First-principles data

Formula & System & Functional & Remark & Electron capture cross-section σn at 300 K via direct multiphonon emission, defect charge q = +4 before capture [cm²] \\
\hline
beta-Ga2O3 & N_O center, 3-fold Ga-coordinated O site, mean distance 1.91 Å, total magnetic moment 1 μB for q = +4 and 0 μB for q = +3 & HISS + one-dimensional multiphonon theory with HSE06 coupling & it has rearranged away from the named sites; the same atoms are lower as another defect; one charge is never the lowest (negative U); the spin is unsure; other routes probably dominate; depends on where the coupling is taken; such values missed their lab check badly, and real capture can be far faster & 1.1e-22 \\